Computed values

Compound & Space group & Theory & Result \\
\hline
monoclinic Ca$_3$PdSn$_3$ & C2/m & r2SCAN meta-GGA & average QTAIM atomic volume of Ca 15.5 Å^3; average QTAIM atomic volume of Pd 27.7 Å^3; average QTAIM atomic volume of Sn 38.4 Å^3 \\
orthorhombic Sn$_2$GeSe$_3$ & Immm & r²SCAN+rVV10 & average QTAIM atomic volume of Sn 22.9 Å^3; average QTAIM atomic volume of Ge 19.2 Å^3; average QTAIM atomic volume of Se 28.7 Å^3 \\
orthorhombic Li$_2$S & Pnma & r2SCAN meta-GGA & average QTAIM atomic volume of Li 3.6 Å^3; average QTAIM atomic volume of S 36.1 Å^3 \\
orthorhombic Na$_2$AgTiF$_8$ & Cmmm & r2SCAN meta-GGA & average QTAIM atomic volume of Na 8.1 Å^3; average QTAIM atomic volume of Ag 17.0 Å^3; average QTAIM atomic volume of Ti 6.5 Å^3; average QTAIM atomic volume of F 15.9 Å^3 \\
monoclinic CmMo$_2$O$_7$F & P2/c & r2SCAN meta-GGA & mean atomic basin volume of curium from Bader analysis 17.1 Å^3; average QTAIM atomic volume of Mo 9.7 Å^3; average QTAIM atomic volume of O 15.8 Å^3; average QTAIM atomic volume of F 17.8 Å^3 \\
hexagonal SrO & P6$_3$/mmc & r2SCAN meta-GGA & average QTAIM atomic volume of Sr 17.1 Å^3; average QTAIM atomic volume of O 17.1 Å^3 \\
orthorhombic SrTaO$_2$N & Ama2 & r2SCAN meta-GGA & average QTAIM atomic volume of Sr 15.9 Å^3; average QTAIM atomic volume of Ta 9.3 Å^3; average QTAIM atomic volume of O 13.0 Å^3; average QTAIM atomic volume of N 14.3 Å^3 \\
hexagonal NbV$_2$ & P6$_3$/mmc & r2SCAN meta-GGA & average QTAIM atomic volume of Nb 17.2 Å^3; average QTAIM atomic volume of V 14.0 Å^3 \\
hexagonal Nb$_2$IrGa$_3$ & P6$_3$/mmc & r2SCAN meta-GGA & average QTAIM atomic volume of Nb 15.7 Å^3; average QTAIM atomic volume of Ir 20.9 Å^3; average QTAIM atomic volume of Ga 13.2 Å^3 \\
orthorhombic BaCaGa$_3$ & Cmcm & r2SCAN meta-GGA & average QTAIM atomic volume of Ba 28.5 Å^3; average QTAIM atomic volume of Ca 17.5 Å^3; average QTAIM atomic volume of Ga 31.5 Å^3 \\
monoclinic Pd$_5$S$_2$ & C2/c & r2SCAN meta-GGA & average QTAIM atomic volume of Pd 15.6 Å^3; average QTAIM atomic volume of S 14.4 Å^3 \\
orthorhombic K$_2$CrO$_4$ & Pnma & r2SCAN meta-GGA & average QTAIM atomic volume of K 19.2 Å^3; average QTAIM atomic volume of Cr 7.1 Å^3; average QTAIM atomic volume of O 17.6 Å^3 \\
NbS2Cl2 & C2/m & r²SCAN+rVV10 & average QTAIM atomic volume of Nb 11.8 Å^3; average QTAIM atomic volume of S 22.8 Å^3; average QTAIM atomic volume of Cl 25.4 Å^3 \\
cubic KMgCl$_3$ & Pm$\bar{3}$m & r2SCAN meta-GGA & average QTAIM atomic volume of K 22.4 Å^3; average QTAIM atomic volume of Mg 5.4 Å^3; average QTAIM atomic volume of Cl 31.6 Å^3 \\
ZnH2C4O4 & C2/c & r2SCAN meta-GGA & average QTAIM atomic volume of Zn 11.0 Å^3; average QTAIM atomic volume of H 5.2 Å^3; average QTAIM atomic volume of C 8.2 Å^3; average QTAIM atomic volume of O 16.4 Å^3 \\
tetragonal GdNi$_2$As$_2$ & I4/mmm & r2SCAN meta-GGA & average QTAIM atomic volume of Gd 17.1 Å^3; average QTAIM atomic volume of Ni 12.6 Å^3; average QTAIM atomic volume of As 19.0 Å^3 \\